DFT results

amorphous In-Ga-Zn oxide (In:Ga:Zn = 4:1:1), O atom (bonded to 3 In; 3.74 Å from the defect) at interstitial H (charge -1; as a hydroxyl; nearest metals Ga at 2.5 Å, In at 2.6 Å, In at 2.7 Å, Ga at 2.8 Å and In at 3.1 Å)
functional: r2SCAN
remark: not checked against measurements; a learned potential made the glass; metals trap two of the electrons, and in HSE06 such forms are almost never as stable as charge +1; includes a lasting rearrangement of the glass; without the cell's charged background, about 0.2 eV higher per unit of positive charge; with the core hole its sign may differ
initial-state O 1s binding energy relative to the average for oxygen in the defect-free film: -0.05 eV
change in the atom's initial-state O 1s binding energy on introducing the defect: 0.44 eV

gaseous RhOI, name: iodooxorhodium
functional: ωB97M-V//ωB97X-D3(BJ)
remark: the singlet is spin-contaminated, so the true gap is probably about twice this
triplet-to-singlet electronic energy change: 0.29 eV

the reaction Ru(CH2CHCHCH2)(CO)3* + O* → Ru(CH2CHCHCH)(CO)3* + OH* on Ru(0001)
functional: r2SCAN+rVV10//rev-vdW-DF2
remark: the same calculation in rev-vdW-DF2 missed its lab check; a much lower path may exist
E_a relative to separately adsorbed reactants: 2.83 eV

gas-phase reaction MgCp(SiMe3) → MgCp + SiMe3
functional: a collision-limit estimate on ωB97M-V//PBE0-D3(BJ)
remark: not checked against measurements
log10 of the upper limit to the high-pressure-limit rate constant (s⁻¹) at 200 °C: -10.4
log10 of the upper limit to the high-pressure-limit rate constant (s⁻¹) at 300 °C: -5.5
log10 of the upper limit to the high-pressure-limit rate constant (s⁻¹) at 400 °C: -2.1

polar Pca2₁ Hf0.5Zr0.5O2 with cation-site fractions of 12.5% Lu and 12.5% Ta, zero stress, one Hf12Zr12Lu4Ta4O64 special quasirandom structure (SQS)
functional: r2SCAN
remark: not checked against measurements
unit-cell dimension a: 5.268 Å
lattice constant b: 5.053 Å
c lattice parameter: 5.084 Å

reaction 8 Al(C2H5)3(g) + RuCl2(CO)3(g) → RuAl6(s) + 2 AlCl(g) + 12 C2H4(g) + 12 C2H6(g) + 3 CO(g)
functional: CCSD(T) with measured sublimation enthalpies and rev-vdW-DF2's formation energy of the solid
enthalpy of reaction at 298 K: 0.63 eV

PH3 adsorbed on bare W(110), coverage 0.88 per nm², reacted: split into PH (on W) and 2 × H (on W), 2 P-H bonds opened
functional: rev-vdW-DF2
remark: the same calculation in r2SCAN+rVV10 missed its lab check; other products may be lower
reactive adsorption energy relative to the gas-phase molecule (negative = exothermic): -3.88 eV

amorphous 2:1:2 indium-gallium-zinc oxide, O atom (bonded to 4 In and 1 Zn at 1.99 to 2.63 Å), defect-free, melt-quenched sample 2
functional: HSE06 on r2SCAN geometries
remark: such values missed their lab check; a learned potential made the glass; the sign means little, as η is near 1
¹⁷O C_Q: 1.38 MHz

t-phase HfO2 (space group P42/nmc) with 9.38 cation% Si, zero stress, one Hf29Si3O64 special quasirandom structure (SQS)
functional: r2SCAN
remark: not checked against measurements; the tetragonal cell is distorted, and is tetragonal only on average
average high-frequency dielectric constant ε_∞: 4.57

a single Ir adatom at a B step (with a triangular microfacet), with Ni in every second site of its edge, of Ir(111)
functional: RPBE
remark: the same calculation in r2SCAN+rVV10 missed its lab check on barriers; the adatom is metastable, as it's lower once it enters or rearranges the surface; the added element's arrangement is assumed
upper-terrace surface diffusion activation energy, hop mechanism: 0.367 eV
energy barrier for hops parallel to the step, at its lower edge: 0.861 eV
E_a for step descent by hopping (initial state at the upper step edge): 0.907 eV
Ehrlich-Schwoebel (ES) barrier, hopping mechanism, as descent saddle minus terrace saddle: 0.235 eV
energy barrier for an adatom at the upper step edge to descend by exchange with a step-edge atom: 0.449 eV
Ehrlich-Schwoebel (ES) barrier, exchange mechanism, as descent saddle minus terrace saddle: -0.223 eV

gas-phase dissociative electron attachment e⁻ + InMe(acac) → InMe + acac⁻, acac: acetylacetonato
functional: r2SCAN-D4//ωB97X-D3(BJ)
remark: not checked against measurements
0 K thermochemical limit for the reaction: -0.15 eV

cubic ruthenium monoaluminide [#221], free-standing 1.12 nm thick (111) film, 13-atomic-layer slab with two Al-terminated surfaces
functional: r2SCAN
remark: this method missed its lab check on elements' work functions
workfunction ϕ: 4.59 eV

clean anatase TiO2(101), reaction Ti* + Hhfac(g) → Ti(hfac)* + H* (on O) at a top Ti atom (originally bonded to 5 O), 1.55 nm² supercell
functional: ωB97M-V//r2SCAN+rVV10
remark: not checked against measurements
energy of reaction for ligand uptake: -1.52 eV

H-free amorphous silicon oxycarbide with 9 at.% C (Si42C10O64 model), one HF molecule, at rest in the lowest-energy site of one cell, centered 2.51 Å from the nearest atom of the pristine glass, shortest contact H–O 1.59 Å
functional: r2SCAN+rVV10
remark: the glass is a bond-switching model; for the intact gas, which may also react with the glass
highest harmonic frequency from the guest-only partial Hessian: 3280 1/cm
rigid-host harmonic frequency ω of guest mode 2 (in descending order of frequency): 930 1/cm
3rd highest harmonic eigenfrequency of the guest with the glass immobilised: 740 1/cm
harmonic wavenumber ν̃ of the 4th highest guest mode in a rigid glass matrix: 220 1/cm
harmonic wavenumber ν̃ of the 5th highest guest mode in a rigid glass matrix: 120 1/cm
harmonic wavenumber ν̃ of the 6th highest guest mode in a rigid glass matrix: 100 1/cm

polar orthorhombic (Pca21) Hf0.5Zr0.5O2 with Ce on 6.25% of the cation sites, (111) film at +2% biaxial strain, one quasi-random Hf15Zr15Ce2O64 cell
functional: r2SCAN+rVV10
cell volume per cation: 34.80 Å^3
mean polar off-site displacement of the anion sublattice from fluorite: 0.260 Å
mean in-plane stress (tensile positive): 6.8 GPa

SiH3-Br in water, dash indicates the target bond, before onset of attack
functional: ωB97M-V/SMD//B3LYP-D4
Si-Br Wiberg bond order (bond to the leaving group): 0.91
central Si atomic charge (IAO): 0.74 e
partial charge on the leaving bromine from intrinsic atomic orbital analysis: -0.33 e
energy of the highest occupied molecular orbital: -10.611 eV
LUMO energy level (E_LUMO, potentially a diffuse state): 0.806 eV

gas-phase DEA reaction SnHBr3 + e⁻ → SnHBr2 + Br⁻
functional: PBE0-D3(BJ)//ωB97X-D3(BJ)
remark: not checked against measurements
0 K thermochemical limit for the reaction: -0.14 eV

first intermediate in the aqueous cleavage of the Si-Si bond of SiH-Si at a corner of a ten-atom cage cut from silicon and capped with H, as on a (111) face (a cluster model of silicon) by water, 3 further explicit waters, in pure water, associative path; at this point: adduct
functional: ωB97M-V/SMD//B3LYP-D4
WBI of the Si–Si bond to the leaving group: 0.96
central Si atomic charge (IAO): 0.42 e
partial charge on the leaving silicon from intrinsic atomic orbital analysis: 0.19 e
Wiberg index of the Si–O bond just formed: 0.39

a free-standing (101) film of 4 cation layers cut from tetragonal (P42/nmc) Hf0.5Zr0.5O2, indexed on a 3.6 × 3.6 × 5.2 Å cell, Hf and Zr in alternate planes, bare
functional: r2SCAN+rVV10
remark: not checked against measurements
cation sublattice layer spacing L1–L2 (L1 at the face with the higher vacuum level E_vac): 2.890 Å
cation sublattice layer spacing L2–L3 (L1 at the face with the higher vacuum level E_vac): 2.934 Å
cation sublattice layer spacing L3–L4 (L1 at the face with the higher vacuum level E_vac): 2.886 Å

EtCp adsorbed on Ni/Si-terminated NiSi(111)
functional: rev-vdW-DF2
shortest C–Si bond length between adsorbate and surface: 1.92 Å
largest C-C bond length inside the adsorbate: 1.55 Å

amorphous In-Ga oxide (In:Ga = 3:1), In atom (bonded to 6 O; 2.74 Å from the defect) at interstitial H (charge -1; as a hydroxyl; nearest metals Ga at 2.5 Å, Ga at 2.5 Å, In at 2.5 Å, In at 2.6 Å and In at 2.7 Å)
functional: LAK on r2SCAN geometries
remark: such values missed their lab check, which had only other elements; a learned potential made the glass; metals trap two of the electrons, and in HSE06 such forms are almost never as stable as charge +1; the sign means little, as η is near 1
QCC C_Q for In-115: 242 MHz

gas-phase reaction IrF4 → IrF3 + F
functional: a collision-limit estimate on CCSD(T)//PBE0-D3(BJ)
remark: not checked against measurements; the program warned about an electronic state
log10 of the upper limit to the high-pressure-limit rate constant (s⁻¹) at 200 °C: -23.5
log10 of the upper limit to the high-pressure-limit rate constant (s⁻¹) at 300 °C: -16.3
log10 of the upper limit to the high-pressure-limit rate constant (s⁻¹) at 400 °C: -11.3

aqueous Si(OH)3-OSi(OH)3 + OH⁻ reaction (Si–O cleavage, SiO2 cluster model), microsolvated by 2 extra waters, 1 mol/L etchant, associative route
functional: ωB97M-V/C-PCM//B3LYP-D4
remark: this method missed its lab check
Gibbs free energy of the reactant complex relative to the separated reactants at 25 °C: -47.9 kJ/mol
free energy of TS1 (Si–O formation with H transfer) relative to the isolated reactants at 25 °C: -3.1 kJ/mol
free energy ΔG of the reaction intermediate referenced to infinitely separated reactants (adduct, 25 °C): -23.4 kJ/mol
Gibbs free energy of TS2 (Si–O bond cleavage) relative to the separated reactants at 25 °C: -6.4 kJ/mol
Gibbs free energy change from the separated reactants to the product complex at 25 °C: -39.5 kJ/mol

2H-moly disulfide [#194], B-for-S substitution (BS)
functional: DD-RSH-CAM
distance between B and its nearest neighbor Mo in the 0 charge state: 2.08 Å
displacement of B from the lattice site in charge state 0: 0.62 Å

cleavage of the Si–H bond in the Si(GeH3)(OH)2–H cluster model of SiGe by HF2⁻ in aqueous solution, microsolvated by 3 extra waters, 1 mol/L etchant, associative route
functional: r2SCAN-D4/SMD//B3LYP-D4
remark: this method missed its lab check
ΔG‡(25 °C, largest rise from reactants or any earlier minimum): 43.6 kJ/mol
log10 of the Eyring rate constant per bond (s⁻¹) at 25 °C and 1 M etchant: 5.2

amorphous SiO2 with 4.1 OH per nm², reaction O-H* + SiMe3Cl → O-SiMe3* + HCl (SiMe3Cl = chlorotrimethylsilane), 1.45 nm² cell, gas at 10 Pa
functional: transition-state theory on ωB97M-V//r2SCAN+rVV10
remark: r2SCAN+rVV10 missed its lab check on sticking probabilities; one patch of a glass that a learned potential made; the slab has a lower form
activation energy for reaction out of the adsorbed state from the Arrhenius equation at 250 °C: 1.42 eV
lg(k/s⁻¹) for the reaction starting from the adsorbed state, 250 °C: -2.4
log10 of the reverse rate constant in s⁻¹ at 250 °C: -0.8
log10 of the reaction probability per impingement at T = 250 °C: -11.3

gas-phase dissociation InMe(CF3) → InMe + CF3
functional: PBE0-D3(BJ)//ωB97X-D3(BJ)
remark: not checked against measurements
energy required to break the bond at T = 0 K: 1.14 eV

bare W(110) vs. amorphous Si3N4, NH2 and NH densities 4.3 and 4.3 nm⁻², initial uptake of tetrakis(ethylmethylamido)hafnium after the inhibitor trimethoxy(propyl)silane (100 Pa; a layer with a one-molecule gap in each cell wherever it stays), partial pressure of the precursor: 10 Pa
functional: transition-state theory on rev-vdW-DF2//r2SCAN+rVV10 (no better than guessing on published processes)
remark: this method missed its lab check on sticking probabilities; first steps on ideal surfaces, not a film's selectivity; one patch of a glass that a learned potential made; the slab has a lower form; this approach missed its lab check on selectivity
orders of magnitude by which uptake on W(110) is faster than on Si3N4 at 150 °C: -0.9

germanium, substitutional Y (YGe), most stable geometry for each charge state
functional: DD-r2SCAN
lowest of the three principal elastic dipole components, charge -1, Fermi level pinned to the VBM (positive = lattice dilation): 0.6 eV
intermediate principal component of the defect elastic dipole in charge state -1, Fermi energy at the valence-band maximum, positive for a defect that expands the host: 7.8 eV
highest principal component of the elastic dipole tensor, P_max (charge state -1, Fermi level at the valence band maximum, positive for expansion of the host): 7.8 eV

a-HfO2 (6.7 OH/nm²), full inhibitor layer of butylphosphonic acid (bound by BuPO3H2 + OH* → PC4H10O3* + H2O), 3.3 molecules per nm² in a 1.19 nm² surface cell
functional: rev-vdW-DF2//r2SCAN+rVV10
remark: r2SCAN+rVV10 missed its lab check on layers' densities and losses; one patch of a glass that a learned potential made; sensitive to the site; some protons have moved
mean reaction energy, ΔE_rxn, per molecule: -1.60 eV
adsorption reaction energy of the weakest-bound molecule in the layer (negative = exothermic): -1.25 eV

gas-phase dissociative ionization e⁻ + WO(OMe) → WO + OCH3⁺ (rearranged) + 2 e⁻
functional: r2SCAN-D4//ωB97X-D3(BJ)
remark: not checked against measurements; a ground state's spin is unsure
0 K thermochemical limit for the reaction: 12.16 eV

the gas-phase dissociative ionization e⁻ + IrCp(CO)(PF3) → Ir(CO)(PF3) + Cp⁺ + 2 e⁻
functional: PBE0-D3(BJ)//ωB97X-D3(BJ)
remark: not checked against measurements
0 K thermochemical limit for the reaction: 12.57 eV